DFT results

P41212 SiO2(101) on Fm-3m Ar(111) / r2SCAN+rVV10 with HSE06 band edges / valence band offset (SiO2 relative to Ar) 0.30 eV / conduction band offset (SiO2 relative to Ar) -2.56 eV
orthorhombic NaAlF4 (010)/cubic GeTe (110) interface / r2SCAN+rVV10 with HSE06 band edges / valence band offset (NaAlF4 relative to GeTe) -5.14 eV / conduction band offset (NaAlF4 relative to GeTe) 3.87 eV
stannite Cu2CdGeTe4 (110)/trigonal Hf2N2S (01-11) interface / r2SCAN+rVV10 with HSE06 band edges / valence band offset (Cu2CdGeTe4 relative to Hf2N2S) 0.48 eV / conduction band offset (Cu2CdGeTe4 relative to Hf2N2S) -0.75 eV
skutterudite IrAs3 (110)/cubic BaF2 (110) interface / r2SCAN+rVV10 with HSE06 band edges / valence band offset (IrAs3 relative to BaF2) 5.95 eV / conduction band offset (IrAs3 relative to BaF2) -2.16 eV
tetragonal ZnSnAs2 (100)/cubic Ge (100) interface, fit 3 / r2SCAN+rVV10 with dielectric-dependent hybrid r2SCAN band edges (remark: this method missed its lab check) / valence band offset (ZnSnAs2 relative to Ge) -0.32 eV / conduction band offset (ZnSnAs2 relative to Ge) -0.31 eV
rhombohedral Fe2O3 (0001)/hexagonal CdSe (0001)A interface / r2SCAN+rVV10 with HSE06 band edges / valence band offset (Fe2O3 relative to CdSe) -0.96 eV / conduction band offset (Fe2O3 relative to CdSe) 1.02 eV
tetragonal CuGaTe2 (103)/tetragonal AgInS2 (103) interface / r2SCAN+rVV10 (remark: not checked against measurements) / valence band offset (CuGaTe2 relative to AgInS2) 0.99 eV / conduction band offset (CuGaTe2 relative to AgInS2) 0.81 eV
orthorhombic Sb2Se3 (100)/orthorhombic Sr3As4 (110) interface / r2SCAN+rVV10 with HSE06 band edges / valence band offset (Sb2Se3 relative to Sr3As4) -0.70 eV / conduction band offset (Sb2Se3 relative to Sr3As4) -0.49 eV